CoPt2Ni (Pmmm) / DFT (PBE) / formation energy -0.10 eV/atom